Computed values

We ran r²SCAN on MgZn3S3Te (P3m1) and found that its a-axis lattice constant is 3.992 Å and its unit-cell parameter c is 26.07 Å. We ran r²SCAN on Ni$_{\mathrm{Ta}}$ in Ta$_3$Sn (Pm$\bar{3}$n, No. 223) (1 in 24) and found that its a-axis lattice constant is 5.273 Å, its mean dopant–neighbour distance over the 14 closest atoms is 3.066 Å and its ΔV$_{atom}$/V$_{atom}$ is -1.119 %. We ran HSE on KZrF5 (Immm) and found that its a-axis lattice constant is 4.184 Å, its lattice parameter b is 7.550 Å, its unit-cell parameter c is 9.149 Å, its volumetric mass density is 2.589 g cm⁻³, its mean NN distance is 2.082 Å and its shortest interatomic contact is 1.966 Å. We ran HSE on Si$_{\mathrm{Mg}}$ in B1 magnesium selenide (1 in 27) and found that its a-axis lattice constant is 5.458 Å, its mean dopant–neighbour distance over the 6 closest atoms is 2.729 Å and its ΔV$_{atom}$/V$_{atom}$ is 0.112 %. We ran r²SCAN on Ca2Au4Ga3Sn (C222) and found that its a-axis lattice constant is 6.265 Å, its lattice parameter b is 6.303 Å and its unit-cell parameter c is 10.75 Å. When Si$_{\mathrm{C}}$ (site 2 of 2) in HfTi$_7$C$_2$N$_2$ (Pmm2, No. 25) (1 in 8) is calculated with r²SCAN, the a-axis lattice constant is 3.144 Å, the lattice parameter b is 7.057 Å, the unit-cell parameter c is 7.244 Å, the mean dopant–neighbour distance over the 6 closest atoms is 2.350 Å and the ΔV$_{atom}$/V$_{atom}$ is 2.386 %. We ran r²SCAN on Pb$_{\mathrm{In}}$ (12-fold site) in Rh$_5$In$_6$ (Immm, No. 71) (16.7% Pb) and found that its a-axis lattice constant is 4.538 Å, its lattice parameter b is 6.345 Å, its unit-cell parameter c is 13.73 Å, its mean dopant–neighbour distance over the 12 closest atoms is 3.013 Å and its ΔV$_{atom}$/V$_{atom}$ is 2.005 %. When YGaI$_4$ (C2/m, No. 12) is calculated with rVV10, the a-axis lattice constant is 15.53 Å, the lattice parameter b is 4.440 Å, the unit-cell parameter c is 8.057 Å, the volumetric mass density is 4.584 g cm⁻³, the mean NN distance is 3.073 Å and the average bond length from I to its 3 closest atoms is 3.168 Å. When TaVMn$_2$Ir$_2$Al$_2$ (P$\bar{4}$m2, No. 115) is calculated with r²SCAN, the a-axis lattice constant is 4.228 Å and the unit-cell parameter c is 5.990 Å. When Zn substituting for Fe in Hf2FeIr (P4/mmm) (1 in 8) is calculated with r²SCAN, the a-axis lattice constant is 4.553 Å, the unit-cell parameter c is 3.245 Å, the mean dopant–neighbour distance over the 8 closest atoms is 2.838 Å and the ΔV$_{atom}$/V$_{atom}$ is 0.768 %. When Cl$_{\mathrm{S}}$ in ordered GeS$_{0.25}$Se$_{0.75}$ (P2$_1$, No. 4) (1 in 4) is calculated with r²SCAN+rVV10, the a-axis lattice constant is 7.457 Å, the lattice parameter b is 4.529 Å, the unit-cell parameter c is 11.48 Å, the mean dopant–neighbour distance over the 3 closest atoms is 2.784 Å and the ΔV$_{atom}$/V$_{atom}$ is -0.523 %. When Mg2Ti4CN (P-3m1) is calculated with r²SCAN, the a-axis lattice constant is 3.074 Å, the unit-cell parameter c is 14.70 Å, the volumetric mass density is 3.674 g cm⁻³, the mean NN distance is 2.337 Å and the shortest interatomic contact is 2.081 Å. When Ba$_{\mathrm{Sr}}$ in Sr$_2$SnO$_4$ (strontium orthostannate) (P4$_2$/ncm, No. 138) (1 in 8) is calculated with r²SCAN, the a-axis lattice constant is 5.787 Å, the unit-cell parameter c is 12.61 Å, the mean dopant–neighbour distance over the 7 closest atoms is 2.777 Å and the ΔV$_{atom}$/V$_{atom}$ is 1.370 %. When a (11-20) film of YPd2Sb (about 11 Å thick (on the ordered crystal's own axes)) is calculated with GGA-PBEsol, the a-axis lattice constant is 7.804 Å, the lattice parameter b is 8.937 Å, the mean NN distance is 2.743 Å and the thickness d from the bottommost to the topmost atom is 9.229 Å. When CuAuF$_5$ (C2/c, No. 15) is calculated with rVV10, the a-axis lattice constant is 6.954 Å, the lattice parameter b is 8.006 Å and the unit-cell parameter c is 6.940 Å. We ran r²SCAN on BaC$_2$ (barium acetylide) (C2/c, No. 15) and found that its a-axis lattice constant is 7.568 Å, its lattice parameter b is 4.778 Å, its unit-cell parameter c is 8.187 Å and its conventional-cell β is 108.7 °. When Sn$_{\mathrm{In}}$ (next to 4 P) in In$_2$Al$_5$P$_4$Sb$_3$ (Cm, No. 8) (25% Sn) is calculated with r²SCAN, the a-axis lattice constant is 13.91 Å, the lattice parameter b is 4.164 Å, the unit-cell parameter c is 12.46 Å, the mean dopant–neighbour distance over the 4 closest atoms is 2.678 Å and the ΔV$_{atom}$/V$_{atom}$ is 0.767 %. When K$_2$H$_6$CoP$_2$O$_8$ (C2/m, No. 12) is calculated with HSE, the a-axis lattice constant is 12.67 Å, the lattice parameter b is 5.331 Å and the unit-cell parameter c is 7.429 Å. We ran r²SCAN on Re$_{\mathrm{Mn}}$ in full-Heusler MnCu$_2$In (1 in 8) and found that its a-axis lattice constant is 6.163 Å, its mean dopant–neighbour distance over the 8 closest atoms is 2.663 Å and its ΔV$_{atom}$/V$_{atom}$ is -0.216 %. When Re substituting for Mn in MnRh2Sb (I4/mmm) (1 in 8) is calculated with r²SCAN, the a-axis lattice constant is 4.121 Å, the unit-cell parameter c is 7.226 Å, the mean dopant–neighbour distance over the 12 closest atoms is 2.790 Å and the ΔV$_{atom}$/V$_{atom}$ is 0.289 %. When Pd$_5$AuIn$_2$ (I4/mmm, No. 139) is calculated with r²SCAN, the a-axis lattice constant is 5.800 Å and the unit-cell parameter c is 7.797 Å. When Pb$_{\mathrm{Al}}$ (site 2 of 6) in AgCu$_3$Al$_6$ (P3m1, No. 156) (1 in 18) is calculated with r²SCAN, the a-axis lattice constant is 4.179 Å, the unit-cell parameter c is 10.47 Å, the mean dopant–neighbour distance over the 8 closest atoms is 2.917 Å and the ΔV$_{atom}$/V$_{atom}$ is 3.458 %. We ran r²SCAN on N$_{\mathrm{O}}$ (3-fold site) in InCu$_7$O$_4$ (C2/m, No. 12) (25% N) and found that its a-axis lattice constant is 6.696 Å, its lattice parameter b is 5.727 Å, its unit-cell parameter c is 8.688 Å, its mean dopant–neighbour distance over the 3 closest atoms is 1.819 Å and its ΔV$_{atom}$/V$_{atom}$ is -3.934 %. When Cl$_{\mathrm{N}}$ (site 2 of 2) in arsenopyrite-type iridium pernitride (1 in 32) is calculated with r²SCAN, the a-axis lattice constant is 4.887 Å, the lattice parameter b is 4.918 Å, the unit-cell parameter c is 4.918 Å, the average distance from the impurity site to its closest neighbour is 1.956 Å and the ΔV$_{atom}$/V$_{atom}$ is 2.717 %. We ran r²SCAN on Y$_{\mathrm{La}}$ in CaLa$_3$Bi$_4$ (Pm$\bar{3}$m, No. 221) (1 in 12) and found that its a-axis lattice constant is 6.608 Å, its mean dopant–neighbour distance over the 6 closest atoms is 3.237 Å and its ΔV$_{atom}$/V$_{atom}$ is -0.877 %. When a thin (101)-oriented layer of PdAuAl$_4$ (about 14 Å thick ({111} on the underlying cubic axes)) is calculated with GGA-PBEsol, the a-axis lattice constant is 4.181 Å, the lattice parameter b is 7.327 Å, the mean NN distance is 2.530 Å and the thickness d from the bottommost to the topmost atom is 11.58 Å. When LiNb$_2$O$_4$ (Pnnm, No. 58) is calculated with GGA-PBEsol, the a-axis lattice constant is 5.073 Å, the lattice parameter b is 10.45 Å and the unit-cell parameter c is 2.923 Å. We ran r²SCAN on Ru$_{\mathrm{In}}$ in zinc-blende indium(III) antimonide (1 in 16) and found that its a-axis lattice constant is 6.513 Å, its mean dopant–neighbour distance over the 4 closest atoms is 2.565 Å and its ΔV$_{atom}$/V$_{atom}$ is -2.018 %. We ran r²SCAN on Sb$_{\mathrm{Zr}}$ (site 2 of 2) in Mg$_2$Zr$_3$O$_8$ (C2/m, No. 12) (1 in 6) and found that its a-axis lattice constant is 9.999 Å, its lattice parameter b is 6.280 Å, its unit-cell parameter c is 5.472 Å, its mean dopant–neighbour distance over the 6 closest atoms is 2.120 Å and its ΔV$_{atom}$/V$_{atom}$ is 0.409 %. We ran r²SCAN on CdSn$_3$Se$_4$ (R$\bar{3}$m, No. 166) and found that its a-axis lattice constant is 4.212 Å and its unit-cell parameter c is 40.96 Å. When Pb$_{\mathrm{Si}}$ in stishovite (silicon dioxide) (P4$_2$/mnm, No. 136) (1 in 16) is calculated with r²SCAN, the a-axis lattice constant is 4.240 Å, the unit-cell parameter c is 2.718 Å, the mean dopant–neighbour distance over the 6 closest atoms is 2.040 Å and the ΔV$_{atom}$/V$_{atom}$ is 4.504 %. We ran r²SCAN on CaPd$_4$Ge$_2$ (P4$_2$/mnm, No. 136) and found that its a-axis lattice constant is 7.916 Å, its unit-cell parameter c is 3.838 Å, its volumetric mass density is 8.438 g cm⁻³, its mean NN distance is 2.593 Å and its shortest interatomic contact is 2.512 Å.